Calculated properties

amorphous InGaZnO4 (cooled at 270 K/ps), Ga atom (bonded to 4 O; 3.58 Å from the defect) at an O vacancy (charge 0; the missing O was bonded to 1 In and 2 Zn; nearest metals Zn at 1.7 Å, Zn at 1.7 Å, In at 2.5 Å, Ga at 3.6 Å and Zn at 3.6 Å) by HSE06 on r2SCAN geometries (remark: such values missed their lab check; a learned potential made the glass) => quadrupole coupling C_Q of ⁷¹Ga -9.4 MHz